First-principles data

1. Hf2VTiO8 (C222, No. 21): PBEsol maximum atom-resolved spin moment 0.750 Bohr magnetons
2. CaMn2Ni (C2/m): PBE maximum atom-resolved spin moment 3.230 Bohr magnetons
3. CrFeHfSn2 (P21/c): PBE maximum atom-resolved spin moment 2.640 Bohr magnetons
4. inverse trirutile Mn2TeO6 (P4_2/mnm, No. 136), -3% uniaxial strain along [110], other dimensions held: PBEsol maximum atom-resolved spin moment 2.896 Bohr magnetons, energy relative to the unstrained structure 12.61 meV atom⁻¹, uniaxial tensile stress (negative in compression) -12.68 GPa